Computed values

crystal  system  method  remark  result
Ru(0001) (clean surface)  Zr atom (bonded to H, 3 N and C, and to 2 Ru of the surface) of intact adsorbed ZrCp(NMe2)3, coverage 0.99 per nm²  PBEsol ΔSCF on r2SCAN+rVV10 geometries  its lab check passed, but had no case like this; partly dissociated, with a bond stretched by over 18%; its calibration, in a metal, may not carry over; less sure for a transition metal in a compound  Zr 3d5/2 core-level binding energy (CLBE, Fermi-level reference, aligned to one measured peak) 179.73 eV
pristine GaN(10-10)  F atom (bonded to W, and to Ga of the surface; F-W 2.07 Å, F-surface Ga 1.98 Å) of intact adsorbed WF6, coverage 1.01 per nm²  r2SCAN on r2SCAN+rVV10 geometries  partly dissociated, with a bond stretched by over 18%  Bader charge on F in the ground state -0.72 e; atoms-in-molecules (AIM) charge on F with the core vacancy present and its charge counted -0.02 e; Bader electron gain ΔN of the adsorbate in response to core ionization (overestimates the transferred charge) 0.24